First-principles data

| compound | space group | functional | remark | result |
|---|---|---|---|---|
| WMo3Se2S6 | P3m1, #156 | r²SCAN+rVV10 | - | formation energy -0.9 eV/atom |
| NiGe | C2/m, #12 | r2SCAN | - | mean Bader basin volume (Ni) 11.5 Å³; mean Bader basin volume (Ge) 15.1 Å³ |
| Ca6Zn5Sn | Immm | r2SCAN | - | nearest neighbours (Ca–Zn) 3.15 Å; nearest neighbours (Ca–Sn) 3.23 Å |
| orthorhombic NdMnO3 | - | r²SCAN+U | 4f levels left out | calculated least direct gap 0.22 eV |
| VTeSe4 | C2/m, #12 | r²SCAN+rVV10 | - | magnetic moment 0.2 μB/atom |
| PdF4 | Cmce, #64 | HSE06 | - | calculated least direct gap 1.00 eV; calculated band gap with spin-orbit coupling 1.06 eV; calculated least direct gap with spin-orbit coupling 1.06 eV |
| Sc2MgPd4Sn | R-3m, #166 | r2SCAN | - | states at the Fermi level per eV per atom of its element (Sc 3d) 0.58; states at the Fermi level per eV per atom of its element (Pd 4d) 0.15; states at the Fermi level per eV per atom of its element (Sn 5s) 0.035; states at the Fermi level per eV per atom of its element (Sn 5p) 0.32 |
| TlNpVO6 | C2, #5 | r²SCAN+U | - | mean Bader basin volume (Tl) 31.8 Å³; mean Bader basin volume (Np) 15.5 Å³; mean Bader basin volume (V) 7.5 Å³; mean Bader basin volume (O) 17.6 Å³ |